According to DFT (PBEsol), In-site Be in zinc-blende AsIn (charge -1) (remark: the host's gap nearly or wholly closes in this functional) has a k_stretch(Be–As) for the 4 nearest As atoms of 3.1 eV/Å².

At the PBEsol + Landauer transport level, the fcc Cu(111) / hcp Ru(0001) junction (the lowest in energy of 3 small samples, listed from the bottom up, matched at 13:12 surface cells, strained by up to 1.4%, each crystal's close-packed rows turned from the last one's by 16°, with about 25% of the atoms exchanged at random between the two interfacial planes) (remark: the same calculation in r2SCAN missed its lab check on sharp joins of pure metals; the mixing is imposed, and needn't be stable) shows a RA of 0.808 fΩ m², an average reflection probability R for electrons incident from the lower Cu side of 41.8 %, a R̄ (incident from top Ru) of 62.4 % and a Landauer conductance per unit area of 0.6454 ×10¹⁵ S/m².

According to r²SCAN-D4/SMD//B3LYP-D4, the aqueous cleavage of the Si-O bond of SiF3-OSi(OH)F2 (a cluster model of SiO2) by F⁻ (3 further explicit waters, etchant at 1 mol/L, associative path) (remark: this method missed its lab check; the change with temperature is unreliable) has a log10 of the per-bond transition state theory rate in s⁻¹ at 80 °C in 1 M etchant of 6.6.

At the ωB97M-V//ωB97X-D3(BJ) level, the WI₂⁻ + I dissociation channel of electron attachment to an isolated WI₃ molecule (remark: not checked against measurements) shows a 0 K thermochemical limit for the reaction of 0.59 eV.

At the hybrid DFT (HSE06) level, monoclinic (P21/c) Hf₀.₅Zr₀.₅O₂ with Y on 6.25% of cation sites and F on 3.12% of anion sites (stress-free, one quasi-random Hf15Zr15Y2O62F2 cell) shows a mean strain-clamped static permittivity, electronic plus ionic of 17.8, a lowest principal clamped static permittivity ε^S of 15.3, an intermediate principal static dielectric constant at constant strain of 18.2 and a highest principal component of the static clamped-strain permittivity of 19.9.

According to optB86b-vdW on r²SCAN geometries, Al interstitial migration in NV (space group P6̄m2) (remark: not checked against measurements) has a migration barrier in all three dimensions of 2.39 eV and a transition-state solution energy of Al, highest saddle, vs. elemental bulk Al of 10.72 eV.

At the HISS level, La-site Mn in A-La₂O₃ (net spin 4 μB at charge 0 and 5 μB at charge -1) (remark: this method missed its lab check) shows an ε(0/1-) − Ev of 2.57 eV and an Ec − ε(0/1-) of 3.32 eV.

At the r²SCAN with HSE06 band edges level, Si-site Sb in β-N₄Si₃ (remark: a charge may not be stable; the host's gap may be too narrow; this method missed its lab check) shows an ε(1-/2-) − Ev of 5.07 eV and an Ec − ε(1-/2-) of 0.70 eV.

At the a mean-field microkinetic model on optB88-vdW//rev-vdW-DF2 (worse than guessing on published processes) level, thermal ALD of Ni2Si on Ni-terminated δ-Ni2Si(100) (axes b < a < c) from Ni(dmap)2, then SiH2I2 (doses: 10 Pa for 2 s then 100 Pa for 10 s, with 5 s purges, dmap: 1-dimethylamino-2-propoxide) (remark: this model missed its lab check; growth from the precursor alone may be false; the model has no sink for the precursor's carbon, so any that stays limits growth; some by-products' volatility is assumed; saturation is unsure, as dense layers rebuild the surface; self-limited growth, off the film's composition, with solid C favoured) shows a net Ni deposition per ALD cycle at 400 °C of 2.5 atoms/nm² and a net Si deposition per ALD cycle at 400 °C of 5.0 atoms/nm².

At the DFT (r2SCAN) level, rock salt GaN with Mg on 4.17% of the cation sites and Zr on 4.17% of the cation sites (stress-free, one quasi-random Ga44Mg2Zr2N48 cell) (remark: the same calculation in r2SCAN+rVV10 missed its lab check) shows a relative energy with respect to the wurtzite phase of 813.2 meV per formula unit.

According to RPBE on r²SCAN+rVV10 geometries, a shorted metal-ferroelectric-metal structure of Pca2_1 Hf₀.₅Zr₀.₅O₂(001) with Ti-terminated TiN(111) as top and bottom electrodes (8 cation planes thick, ordered alloy, rock-salt TiN strained to fit the film, abrupt single-domain model, polarization counted from cubic fluorite, with 1/2 N added for each outermost cation at its top interface, polarized toward the top interface) (remark: not checked against measurements; the reference film became distorted at an interface; includes any change in the interface's reconstruction) has an energy relative to the stoichiometric interface (N₂ reference at 0 K, uncorrected) of -2.97 eV per N added.

According to PBE0-D3(BJ)//ωB97X-D3(BJ), the gas-phase dissociative ionization e⁻ + MoCl5(NHMe) → MoCl5⁺ + NHMe + 2 e⁻ (remark: not checked against measurements) has a 0 K thermochemical limit for the reaction of 10.57 eV.